DFT results

melt-quenched amorphous SiBaOxNy (Si:Ba = 65:35, O:N = 45:55); r2SCAN with HSE06's shift (remark: a learned potential made the glass); theoretical Tauc gap 3.90 eV; refractive index n at λ = 633 nm 1.879
amorphous Zn74Sn14In12 oxide; r2SCAN+rVV10 (remark: a learned potential made the glass); density 6.022 g cm⁻³; Young's modulus of elasticity 110 GPa; average coordination number of the cations 4.62; mean bond length ⟨d⟩ 2.029 Å; ΔEf -1.63 eV per atom
amorphous Hf47Ti27Al26 oxide; DFT (r2SCAN) (remark: a learned potential made the glass); zero-frequency dielectric constant 18.5
melt-quenched amorphous Ge₀.₃₉As₀.₂₆Se₀.₃₅; r2SCAN+rVV10 (remark: a learned potential made the glass); density 4.770 g cm⁻³; Young's modulus of elasticity 33.2 GPa; average CN 3.05; mean bond length ⟨d⟩ 2.460 Å; ΔEf -0.0484 eV per atom
amorphous aluminum germanium zirconium oxide (Ge/(Al+Ge+Zr) = 0.27, Zr/(Al+Ge+Zr) = 0.11); r2SCAN+rVV10 (remark: a learned potential made the glass); density 3.928 g cm⁻³; Young's modulus of elasticity 137 GPa; average coordination number of the cations 4.85; mean bond length ⟨d⟩ 1.860 Å; ΔEf -2.82 eV per atom
melt-quenched amorphous Zn₀.₄₆Sn₀.₂₃Al₀.₁₇W₀.₁₄O₁.₅₉₅; r2SCAN with HSE06's shift (remark: a learned potential made the glass); theoretical Tauc gap 3.61 eV; refractive index n at λ = 633 nm 1.974
melt-quenched amorphous Ge₀.₂₈As₀.₄₁Se₀.₃₁; r2SCAN+rVV10 (remark: a learned potential made the glass); density 4.673 g cm⁻³; Young's modulus of elasticity 28.3 GPa; average CN 2.96; mean bond length ⟨d⟩ 2.448 Å; ΔEf -0.0285 eV per atom
amorphous Si50Al33Y17 oxide; DFT (r2SCAN) (remark: a learned potential made the glass); zero-frequency dielectric constant 7.17
melt-quenched amorphous Si₀.₅₆Ca₀.₃₂Al₀.₁₂O₁.₆₂; DFT (r2SCAN) (remark: a learned potential made the glass); zero-frequency dielectric constant 7.25
melt-quenched amorphous AlZrOxNy (Al:Zr = 91:9, O:N = 59:41); r2SCAN+rVV10 (remark: a learned potential made the glass); density 3.417 g cm⁻³; Young's modulus of elasticity 191 GPa; average coordination number of the cations 4.38; mean bond length ⟨d⟩ 1.885 Å; ΔEf -2.44 eV per atom
melt-quenched amorphous Si-H-C (32 at.% H and 16 at.% C, balance Si, density 2.155 g/cm³); r2SCAN+rVV10 (remark: a learned potential made the glass); Young's modulus of elasticity 88.8 GPa; mean bond length ⟨d⟩ 2.194 Å; ΔEf 0.154 eV per atom; hydrostatic pressure 2.7 GPa
amorphous Ge22Sb12Se66; r2SCAN with HSE06's shift (remark: a learned potential made the glass); refractive index n at λ = 1550 nm 2.620
melt-quenched amorphous Si₀.₆₅B₀.₁₈Al₀.₁₇O₁.₈₂₅; r2SCAN+rVV10 (remark: a learned potential made the glass); density 2.218 g cm⁻³; Young's modulus of elasticity 58.2 GPa; average coordination number of the cations 3.83; mean bond length ⟨d⟩ 1.605 Å; ΔEf -2.91 eV per atom
melt-quenched amorphous Sn₀.₇₅Ga₀.₂₅O₁.₈₇₅; DFT (r2SCAN) (remark: a learned potential made the glass); zero-frequency dielectric constant 14.3
melt-quenched amorphous Ta₀.₂₉Zr₀.₂₅Hf₀.₂₃Si₀.₂₃O₂.₁₄₅; DFT (r2SCAN) (remark: a learned potential made the glass); zero-frequency dielectric constant 14.0
melt-quenched amorphous Zr₀.₅Si₀.₄₄Hf₀.₀₆O₂; DFT (r2SCAN) (remark: a learned potential made the glass); zero-frequency dielectric constant 12.3